Calculated properties

Calculations on the surface reaction SiH3SiH2SiH2(a) → SiH3SiH2(a) + SiH2(a) over Si-terminated IrSi(011) (axes b < a < c) with r2SCAN+rVV10//rev-vdW-DF2 (remark: the same calculation in rev-vdW-DF2 missed its lab check; an adsorbate has partly split; a lower path, on which other bonds change too, may exist) yield a forward activation barrier from the adsorbed reactant of 0.87 eV.
With rev-vdW-DF2, we obtain for the cleavage reaction C2H2(a) → 2 CH(a) on the CHC-covered Rh(111) facet (3.0 CHC per square nanometre) (1.01 nm² of surface per periodic cell) (remark: this method missed its lab check on clean surfaces' barriers) a forward activation barrier from the adsorbed reactant of 0.88 eV and a reverse reaction barrier with respect to separately adsorbed products of 1.19 eV.
With r2SCAN ΔSCF on r2SCAN+rVV10 geometries, we obtain for a Hf atom (in Cl3GeH2HfO3; bonded to O and 3 Cl, and to O of the surface) of the adsorbed product of the step Ge-O-H* + HfCl4 → Ge-O-HfCl3* + HCl (earlier: GeCl4 binds at O-H and loses Cl as HCl, then H2O replaces the grafted group's Cl with OH, releasing HCl (three times)) on α-cristobalite SiO2(101) with 4.9 single silanols per nm² (coverage 0.61 per nm²) (remark: its lab check passed, but had no case like this; its calibration, in a metal, may not carry over; the product may have lower forms; less sure for a transition metal in a compound) a Hf 4f7/2 core-level binding energy (CLBE, from the surface's pre-adsorption vacuum level, aligned to one measured peak) of 23.11 eV.
With HISS, we obtain for a single N2 molecule in an interstitial position in low-density (5.24 g/cm³) amorphous InGaZnO4 (E_F at the CBM, relative to N2 gas) (remark: a learned potential made the glass; not checked against measurements; without dispersion) a standard deviation among sites neighboring voids of the formation energy of the defect with charge 0 of 0.12 eV.